Simulation summary

AcSnN (C2/m) / PBEsol / formation energy: -0.79 eV/atom
LiTlCoS2 (P21/c) / r2SCAN / largest atomic moment: 2.22 μB / magnetisation: 0.00 T / lead of parallel spins over the best other order: -117 meV per magnetic atom
jacobsite (manganese ferrite), start: HSE06 / DFT (HSE06) / band gap of the HSE06 run from which G0W0 starts: 1.63 eV
LaCuP2 (I4/mmm) / r2SCAN / formation energy: -0.99 eV/atom
AcICl3 (P21) / r2SCAN+rVV10 / formation energy: -2.33 eV/atom
KRe3O2N4 (Cm) / r2SCAN+rVV10 / volume: 14.9 Å³/atom
Na2CdSbS4 (P-4) / r2SCAN / volume: 27.8 Å³/atom
KOsO4 (I41/a), transition: Néel / r2SCAN linear response, mean field / mean-field Néel temperature by linear response: 46 K
Rb2KScF6 (R3), compare: structure / PBE against the same structure / energy in PBE above the lower structure in its try's report: 23 meV per atom
antiperovskite silver sulfide bromide / HSE06+D3 / volume: 22.3 Å³/atom
UFeGa (P-62m) / r2SCAN / largest atomic moment: 2.17 μB / magnetisation: 0.14 T / size of the spin polarisation at Fermi level: 46 %
Ra2SrUO6 (I4/m) / TASK / computed excess of the least direct gap over the band gap in TASK: 0.01 eV